Computed values

crystal & space group & case & functional & remark & result \\
\hline
tetragonal MoV₂O₆(001) surface & P4₂/mnm & 8.2 Å thin film & hybrid DFT (HSE06) & doubtful: it includes the strain energy of another functional's geometry & specific surface energy 0.97 J m⁻² \\
tetragonal Cr₃WTi₂ & P4/mmm & - & BEEF-vdW & - & net magnetization 0.24 μ_B/atom \\
tetragonal Ni₅GeS₂ & I4/mmm & two-dimensional crystal, layer number N = 1 & r2SCAN+rVV10 & - & cleavage energy Ecl 0.50 J m⁻² \\
cubic AlNiPtMg & F-43m & neutral Al on the Ni site (AlNi), relative to the pure elements, supercell of 32 atoms & DFT-PBEsol & - & formation energy E_f 0.74 eV \\
orthorhombic InZr₃N & Cmcm & - & LAK & - & density of states N(E) averaged over approximately EF ± 0.4 eV 0.501 states/eV per atom \\
tetragonal AgPd₁₂Y₃ & P4/mmm & neutral vacancy on the Pd sublattice (VPd) (site 1 of 5), cell size N_atoms = 32 & TM & - & density of states N(E) averaged over approximately EF ± 0.4 eV 0.689 states/eV per atom \\
orthorhombic PtNi₃Co₄W₄Ti₄ & Immm & - & optPBE-vdW & - & formation enthalpy -0.16 eV per atom \\
orthorhombic Co₂RhIrZr₄ & Amm2 & - & DFT (r2SCAN) & - & average volume per atom 17.3 Å3/atom \\